First-principles data

According to r2SCAN meta-GGA, the Si-F complex (substitutional Si and off-center substitutional F on two Mo sites) in Mo (#229) (108-site supercell, 4.64 Å apart, on lattice sites 4.46 Å apart, sharing 1 host neighbour, F beside 5 Mo) has a minimum F-Mo distance of 2.19 Å and a distance of the fluorine atom from its nominal lattice position of 1.04 Å.